{"formula": "a-Al2O3 with an OH site density of 7.2 sites/nm²", "case": "reaction Mo(CO)6 → Mo(CO)5* + CO at a full inhibitor layer of (dimethylamino)dimethyl(octyl)silane (bound by SiMe2(nOct)(NMe2) + H* → SiC10H23* + C2H7N; 2.7 per nm²), less one molecule per cell,, A = 1.11 nm², P = 10 Pa", "xc": "transition-state theory on r2SCAN+rVV10", "remark": "not checked against measurements; an unconfirmed saddle; one patch of a glass that a learned potential made; the slab has a lower form; with estimated vibrations", "Arrhenius activation energy of the reaction from the adsorbed state at 250 °C [eV]": 1.68, "lg(A/s⁻¹) for the forward reaction of the adsorbed reactant, T = 250 °C": 12.3, "decadic logarithm of the rate coefficient in s⁻¹ for reaction out of the adsorbed state at 250 °C": -3.9, "log10 of the rate constant of the reverse reaction in s⁻¹ at 250 °C": 6.8, "log10 of the reaction probability at 250 °C": -15.9}